Simulation summary

bare monoclinic HfO2(-111), one impact of a neutral 50 eV Xe atom, incident along the normal, on a line that passes 0.80 Å from O 1.2 Å below the top and 1.59 Å from Hf 1.2 Å below the top, slab at 0 K, depths below the host's highest atom, negative above it | r²SCAN molecular dynamics (remark: one trajectory, not a mean) | projectile depth in the 45.7 fs snapshot 0.22 Å | projectile depth in the 51.6 fs snapshot 0.51 Å | projectile depth in the 126.6 fs snapshot 2.08 Å | projectile depth in the 252.4 fs snapshot 1.48 Å | projectile depth in the 404.6 fs snapshot -0.86 Å | projectile depth in the 494.6 fs snapshot -2.78 Å